Calculated properties

We ran transition-state theory on optB88-vdW//r²SCAN+rVV10 on the reaction [C4H6O2]H* + RuO4 → [C4H6O2]ORuO2(OH)* at a full inhibitor layer of butanoic acid (bound by nPrCOOH → C4H7O2* + ½ H2; 5.6 per nm²) on pristine TiN(100) (1.78 nm² surface unit cell, gas-phase pressure of 10 Pa) (remark: not checked against measurements; an unconfirmed saddle; each molecule is taken to wait as the bound ion; with estimated vibrations) and found that its log10 k_r (reverse reaction, k_r in s⁻¹) at 250 °C is 0.8.